First-principles data

the reaction Ni(tmeda)(CH3)Cl* + H* → Ni(tmeda)Cl* + CH4* on Al/Ni-terminated NiAl(110) (tmeda: tetramethylethylenediamine) was studied in optB88-vdW//rev-vdW-DF2 (remark: the same calculation in rev-vdW-DF2 missed its lab check; a bond is so stretched that an adsorbate may be little more than its pieces; a lower minimum lies just before the saddle; the top lies below the separated reactants or products), where its reaction barrier referenced to the separately adsorbed reactants equals -0.12 eV.
Within rev-vdW-DF2, the reaction Ni(EtCp)* + O* → Ni* + cyclo[C(CH2CH3)(O)CHCHCHCH]* on Ni(111) (remark: this method missed its lab check; close to its periodic image, so may depend on the cell's size; DFT didn't follow the whole path) is found to have a reaction barrier referenced to the separately adsorbed reactants of 1.93 eV.
Within rev-vdW-DF2, hfac* + N2H4* → Hhfac* + NH2NH* on Ru(0001) (Hhfac: hexafluoroacetylacetone (enol), hfac: hexafluoroacetylacetonate) (remark: this method missed its lab check; a lower minimum lies just before the saddle) is found to have a reaction barrier referenced to the separately adsorbed reactants of 0.32 eV.
the reaction SiCH3* + H* → CH4* + Si* on Si-terminated ZrSi2(021) (axes c < a < b) was studied in rev-vdW-DF2 (remark: this method missed its lab check), where its reaction barrier referenced to the separately adsorbed reactants equals 2.40 eV.
the reaction Mo(EtCp)* + O* → Mo(cyclo[C(CH2CH2)CHCHCHCH])* + OH* on Mo(110) was studied in r2SCAN+rVV10//rev-vdW-DF2 (remark: the same calculation in rev-vdW-DF2 missed its lab check), where its reaction barrier referenced to the separately adsorbed reactants equals 1.94 eV.
the surface step TiF2* + H* → TiF* + HF* on the Si/Ti-terminated (0001) face of Ti5Si3 was studied in optB88-vdW//rev-vdW-DF2 (remark: the same calculation in rev-vdW-DF2 missed its lab check; the program warned about an electronic state), where its reaction barrier referenced to the separately adsorbed reactants equals 3.21 eV.
Within rev-vdW-DF2, the formation of Al(N(CH3)2)2Cl* and Rh(PF3)2* from Al(N(CH3)2)2* and RhCl(PF3)2* on the Al/Rh termination of RhAl(110) (remark: this method missed its lab check; only an estimate, as no saddle converged; further bonds break past the saddle) is found to have a reaction barrier referenced to the separately adsorbed reactants of 1.21 eV.
Within optB88-vdW//rev-vdW-DF2, the step HF* + O* → OH* + F* on the (111) facet of Cu (remark: the same calculation in rev-vdW-DF2 missed its lab check; a lower minimum lies just before the saddle; the top lies below the separated reactants or products) is found to have a reaction barrier referenced to the separately adsorbed reactants of -0.19 eV.
Within rev-vdW-DF2, the reaction Ti(NH)F3* + H* → Ti(NH)F2* + HF* on N/Ti-terminated TiN(100) (remark: this method missed its lab check; freeing the products takes more than this barrier; only an estimate, as no saddle converged; a reactant or product has no intact minimum) is found to have a reaction barrier referenced to the separately adsorbed reactants of 1.64 eV.
Within r2SCAN+rVV10//rev-vdW-DF2, the reaction NH3* + F* → NH2* + HF* on Si-terminated C54-TiSi2(111) (remark: the same calculation in rev-vdW-DF2 missed its lab check) is found to have a reaction barrier referenced to the separately adsorbed reactants of 1.10 eV.
Zn(C2H5)* + RhF6* → Zn(C2H5)F* + RhF5* on Rh(111) was studied in rev-vdW-DF2 (remark: this method missed its lab check; the saddle is only one stage's, and another may be higher; DFT didn't follow the whole path; the top lies below the separated reactants or products), where its reaction barrier referenced to the separately adsorbed reactants equals -0.32 eV.
Within RPBE//rev-vdW-DF2, the TiF4 + AlH2 → AlH2F + TiF3 reaction with all species adsorbed on Al-terminated Al3Ti(110) (remark: the saddle has no imaginary mode on a rigid slab) is found to have a reaction barrier referenced to the separately adsorbed reactants of 0.54 eV.
Within r2SCAN+rVV10//rev-vdW-DF2, the reaction Si3H8* + Cl* → SiH3SiH2SiH2* + HCl* on Si-terminated IrSi(011) (axes b < a < c) (remark: the same calculation in rev-vdW-DF2 missed its lab check; only an estimate, as no saddle converged; further bonds break past the saddle) is found to have a reaction barrier referenced to the separately adsorbed reactants of 0.18 eV.
Within rev-vdW-DF2, CHCHCHCHC* + O* → CHCCHCHC* + OH* on W(110) (remark: this method missed its lab check) is found to have a reaction barrier referenced to the separately adsorbed reactants of 1.51 eV.
Within rev-vdW-DF2, the reaction ScBr3* + AlI2* → AlBrI2* + ScBr2* on Al/Sc-terminated Al3Sc(111) (remark: this method missed its lab check; the barrier may be too low, as DFT didn't follow the whole path; the top lies below the separated reactants or products) is found to have a reaction barrier referenced to the separately adsorbed reactants of 0.47 eV.
Within RPBE//rev-vdW-DF2, acac* + H2O* → Hacac* + OH* on Pt(111) (Hacac: acetylacetone (enol), acac: acetylacetonate) (remark: the top lies below the separated reactants or products) is found to have a reaction barrier referenced to the separately adsorbed reactants of 0.35 eV.